According to r2SCAN meta-GGA, Rh4CoCa2B4 (space group Fmmm, no. 69) has an interband ε2 (3 eV) of 11 and an interband ε2 (5 eV) of 7.2.

At the r2SCAN meta-GGA level, ZnAu2Ag2Cu (space group Pmc21, no. 26) shows an interband ε2 (0.5 eV) of 159, an interband ε2 (0.75 eV) of 89, an interband ε2 (1 eV) of 34, an interband ε2 (1.25 eV) of 16, an interband ε2 (1.5 eV) of 9.2 and an interband ε2 (2 eV) of 4.8.

According to r2SCAN meta-GGA, Al3Pt2Sc2Si (space group Cm, no. 8) has an interband ε2 (0.5 eV) of 27, an interband ε2 (0.75 eV) of 23, an interband ε2 (1 eV) of 23, an interband ε2 (1.25 eV) of 26, an interband ε2 (1.5 eV) of 30 and an interband ε2 (2 eV) of 21.

At the r2SCAN meta-GGA level, Ru2SrSi2 (space group Fddd, no. 70) shows an interband ε2 (0.5 eV) of 46, an interband ε2 (0.75 eV) of 22, an interband ε2 (1 eV) of 27, an interband ε2 (1.25 eV) of 20, an interband ε2 (1.5 eV) of 16 and an interband ε2 (2 eV) of 15.

According to r2SCAN meta-GGA, PtCrB (space group Cmcm, no. 63) has an interband ε2 (0.5 eV) of 92, an interband ε2 (0.75 eV) of 66, an interband ε2 (1 eV) of 65, an interband ε2 (1.25 eV) of 50, an interband ε2 (1.5 eV) of 39 and an interband ε2 (2 eV) of 25.

At the r2SCAN meta-GGA level, ordered Mg0.75Zn0.25Rh (space group R-3m, no. 166) shows an interband ε2 (3 eV) of 10 and an interband ε2 (5 eV) of 6.2.

According to r2SCAN meta-GGA, AuSrAs2 (space group Cmcm, no. 63) has an interband ε2 (3 eV) of 8.3 and an interband ε2 (5 eV) of 8.5.

According to r2SCAN meta-GGA, Al8HfY3 (space group P3m1, no. 156) has an interband ε2 (0.5 eV) of 73, an interband ε2 (0.75 eV) of 41, an interband ε2 (1 eV) of 38, an interband ε2 (1.25 eV) of 29, an interband ε2 (1.5 eV) of 24 and an interband ε2 (2 eV) of 28.